Crystal & Space group & Functional & Remark & Formation energy from the elements [eV atom⁻¹] \\
\hline
sodium lithium fluoride Na3Li2F5 & #139 & r²SCAN+rVV10 & doubtful: it includes the strain energy of another functional's geometry & -3.1 \\
strontium gallium tantalum oxide Sr2GaTaO6 & #87 & SevenNet-l3i5+D3(BJ) (machine-learned potential) & - & -2.9 \\